Formula & Symmetry & Theory & Result \\
\hline
K4MgU3N8 & R-3m & r²SCAN & hole effective mass m$_{h}$* in the (001) plane 3.5 mₑ \\
Zr$_{3}$SiC$_{2}$ & P6$_{3}$/mmc & r²SCAN & mean Bader charge on zirconium atoms 1.80 e; mean Bader charge on silicon atoms -1.21 e; mean Bader charge on carbon atoms -2.09 e \\